{"formula": "Os", "sg": "P63/mmc", "case": "free-standing 0.65 nm thick (0001) film, 3 atomic layers, with 7.7 H atoms/nm² adsorbed in an ordered layer on the top face", "xc": "PBEsol on rescaled r²SCAN geometries", "electronic density of states D(E_F) per atom of the conducting material [states/(eV atom)]": 0.734}